First-principles data

HSE gives interstitial O in α-quartz SiO2 (P3221) (charge +1, spin 1/2, about C1 symmetry, nucleus: O with 1 O at 1.31 Å and 1 Si at 1.77 Å, part of the defect, 1.31 Å from the atom with the most spin) a principal ¹⁷O hyperfine value (smallest in size) of 39.4 MHz, a principal ¹⁷O hyperfine value (middle in size) of 42.7 MHz, a principal ¹⁷O hyperfine value (largest in size) of -217 MHz and a core-polarization part of the isotropic ¹⁷O hyperfine coupling of 70.3 MHz. HSE predicts that a Fe-for-Hf substitution (Fe(Hf)) in monoclinic hafnium oxide (P21/c) (charge +1, spin 5/2, about C1 symmetry, nucleus: O with 1 Fe at 2.21 Å and 2 Hf at 2.21 to 2.25 Å, 2.21 Å from the atom with the most spin) has a principal ¹⁷O hyperfine value (smallest in size) of 1.64 MHz, a principal ¹⁷O hyperfine value (middle in size) of 9.89 MHz, a principal ¹⁷O hyperfine value (largest in size) of -67.1 MHz and a core-polarization part of the isotropic ¹⁷O hyperfine coupling of 23.6 MHz. HSE predicts that a Cr-for-Al substitution (Cr(Al)) in alpha-alumina (R-3c) (charge 0, spin 3/2, about C3 symmetry, nucleus: O with 3 Al at 1.85 to 1.99 Å and 1 Cr at 1.99 Å, 1.99 Å from the atom with the most spin, mean of 3 alike) has a principal ¹⁷O hyperfine value (smallest in size) of -0.29 MHz, a principal ¹⁷O hyperfine value (middle in size) of 0.90 MHz, a principal ¹⁷O hyperfine value (largest in size) of 3.66 MHz and a core-polarization part of the isotropic ¹⁷O hyperfine coupling of -0.14 MHz.